Task: estimate the optB88-vdW//rev-vdW-DF2 result for chd adsorbed on N/Ti-terminated TiN(100) (chd: 1,3-cyclohexadiene) (remark: the same calculation in rev-vdW-DF2 missed its lab check on binding energies).
Answer: harmonic-oscillator adsorption free energy at 10 Pa, 200 °C 0.34 eV, harmonic-oscillator adsorption free energy at 10 Pa, 300 °C 0.59 eV and harmonic-oscillator adsorption free energy at 10 Pa, 400 °C 0.84 eV

Q: What does r²SCAN+rVV10//rev-vdW-DF2 give for Al(CH3CH(CH2)CH3)2(CH2CHCH2) adsorbed on Al/Ni-terminated NiAl(110) (remark: the same calculation in rev-vdW-DF2 missed its lab check on binding energies; some starts fell apart, so it may be short-lived)?
A: The harmonic-oscillator adsorption free energy at 10 Pa, 200 °C is -0.37 eV, the harmonic-oscillator adsorption free energy at 10 Pa, 300 °C is -0.06 eV and the harmonic-oscillator adsorption free energy at 10 Pa, 400 °C is 0.24 eV.

Task: estimate the rev-vdW-DF2 result for atomic I adsorbed on Si-terminated hexagonal MoSi2(10-11) (remark: this method missed its lab check on binding energies; the surface itself rearranges).
Answer: harmonic-oscillator adsorption free energy at 10 Pa, 200 °C -1.68 eV, harmonic-oscillator adsorption free energy at 10 Pa, 300 °C -1.47 eV and harmonic-oscillator adsorption free energy at 10 Pa, 400 °C -1.26 eV

Task: estimate the r²SCAN+rVV10//rev-vdW-DF2 result for SiH3Cl adsorbed on Si/Ti-terminated Ti5Si3(0001) (remark: the same calculation in rev-vdW-DF2 missed its lab check on binding energies; run without spin, with rev-vdW-DF2's change with spin added; the program warned about an electronic state).
Answer: harmonic-oscillator adsorption free energy at 10 Pa, 200 °C -1.55 eV, harmonic-oscillator adsorption free energy at 10 Pa, 300 °C -1.29 eV and harmonic-oscillator adsorption free energy at 10 Pa, 400 °C -1.04 eV

Q: What does optB88-vdW//rev-vdW-DF2 give for adsorbed CH₃ on Mo(110) (remark: the same calculation in rev-vdW-DF2 missed its lab check on binding energies)?
A: The harmonic-oscillator adsorption free energy at 10 Pa, 200 °C is -1.34 eV, the harmonic-oscillator adsorption free energy at 10 Pa, 300 °C is -1.09 eV and the harmonic-oscillator adsorption free energy at 10 Pa, 400 °C is -0.85 eV.

Q: What does rev-vdW-DF2 give for CH3CH2CH2CH3 adsorbed on Rh(111) (remark: this method missed its lab check on binding energies)?
A: The harmonic-oscillator adsorption free energy at 10 Pa, 200 °C is 0.54 eV, the harmonic-oscillator adsorption free energy at 10 Pa, 300 °C is 0.77 eV and the harmonic-oscillator adsorption free energy at 10 Pa, 400 °C is 1.00 eV.

Task: estimate the r²SCAN+rVV10//rev-vdW-DF2 result for dmbd adsorbed on Ru(10-15) (dmbd: 2,3-dimethylbutadiene) (remark: the same calculation in rev-vdW-DF2 missed its lab check on binding energies).
Answer: harmonic-oscillator adsorption free energy at 10 Pa, 200 °C -2.25 eV, harmonic-oscillator adsorption free energy at 10 Pa, 300 °C -1.97 eV and harmonic-oscillator adsorption free energy at 10 Pa, 400 °C -1.69 eV

Q: What does rev-vdW-DF2 give for MoBr₄/Mo₃Si(110) (Si-terminated) (remark: this method missed its lab check on binding energies)?
A: The harmonic-oscillator adsorption free energy at 10 Pa, 200 °C is -2.11 eV, the harmonic-oscillator adsorption free energy at 10 Pa, 300 °C is -1.81 eV and the harmonic-oscillator adsorption free energy at 10 Pa, 400 °C is -1.52 eV.

Q: What does r²SCAN+rVV10//rev-vdW-DF2 give for adsorbed CO₂ on Co/Si-terminated CoSi₂(110) (remark: the same calculation in rev-vdW-DF2 missed its lab check on binding energies)?
A: The harmonic-oscillator adsorption free energy at 10 Pa, 200 °C is 0.24 eV, the harmonic-oscillator adsorption free energy at 10 Pa, 300 °C is 0.49 eV and the harmonic-oscillator adsorption free energy at 10 Pa, 400 °C is 0.75 eV.

Task: estimate the rev-vdW-DF2 result for adsorbed cyclo[CH₂CH₂CH₂CH₂CH₂] on the Si-terminated PtSi(011) surface (axes b < a < c) (remark: this method missed its lab check on binding energies).
Answer: harmonic-oscillator adsorption free energy at 10 Pa, 200 °C 0.72 eV, harmonic-oscillator adsorption free energy at 10 Pa, 300 °C 0.95 eV and harmonic-oscillator adsorption free energy at 10 Pa, 400 °C 1.18 eV

Q: What does r²SCAN+rVV10//rev-vdW-DF2 give for SiHCl₃/Mo₅Si₃(110) (Si-terminated) (remark: the same calculation in rev-vdW-DF2 missed its lab check on binding energies)?
A: The harmonic-oscillator adsorption free energy at 10 Pa, 200 °C is 0.76 eV, the harmonic-oscillator adsorption free energy at 10 Pa, 300 °C is 1.00 eV and the harmonic-oscillator adsorption free energy at 10 Pa, 400 °C is 1.23 eV.

Q: What does r²SCAN+rVV10//rev-vdW-DF2 give for cyclo[CH2CH2CH2CH2CH2] adsorbed on W(110) (remark: the same calculation in rev-vdW-DF2 missed its lab check on binding energies)?
A: The harmonic-oscillator adsorption free energy at 10 Pa, 200 °C is 0.45 eV, the harmonic-oscillator adsorption free energy at 10 Pa, 300 °C is 0.69 eV and the harmonic-oscillator adsorption free energy at 10 Pa, 400 °C is 0.93 eV.

Task: estimate the optB88-vdW//rev-vdW-DF2 result for cyclo-CH(SiH₃)CHCHCHCH_ads at the Co/Si-terminated CoSi(100) surface (remark: the same calculation in rev-vdW-DF2 missed its lab check on binding energies; some starts fell apart, so it may be short-lived).
Answer: harmonic-oscillator adsorption free energy at 10 Pa, 200 °C -0.60 eV, harmonic-oscillator adsorption free energy at 10 Pa, 300 °C -0.31 eV and harmonic-oscillator adsorption free energy at 10 Pa, 400 °C -0.02 eV

Task: estimate the r²SCAN+rVV10//rev-vdW-DF2 result for Ta(CH₃O)₅/Al₃Ta(110) (Al-terminated) (remark: the same calculation in rev-vdW-DF2 missed its lab check on binding energies; some starts fell apart, so it may be short-lived).
Answer: harmonic-oscillator adsorption free energy at 10 Pa, 200 °C -2.14 eV, harmonic-oscillator adsorption free energy at 10 Pa, 300 °C -1.80 eV and harmonic-oscillator adsorption free energy at 10 Pa, 400 °C -1.47 eV

Q: What does r²SCAN+rVV10//rev-vdW-DF2 give for adsorbed SiHCl₃ on Co(0001) (remark: the same calculation in rev-vdW-DF2 missed its lab check on binding energies; some starts fell apart, so it may be short-lived)?
A: The harmonic-oscillator adsorption free energy at 10 Pa, 200 °C is 0.66 eV, the harmonic-oscillator adsorption free energy at 10 Pa, 300 °C is 0.89 eV and the harmonic-oscillator adsorption free energy at 10 Pa, 400 °C is 1.12 eV.

Q: What does r²SCAN+rVV10//rev-vdW-DF2 give for Ti(N(CH3)2)3Cp adsorbed on Si-terminated TiSi(210) (axes b < c < a) (remark: the same calculation in rev-vdW-DF2 missed its lab check on binding energies)?
A: The harmonic-oscillator adsorption free energy at 10 Pa, 200 °C is 0.26 eV, the harmonic-oscillator adsorption free energy at 10 Pa, 300 °C is 0.58 eV and the harmonic-oscillator adsorption free energy at 10 Pa, 400 °C is 0.89 eV.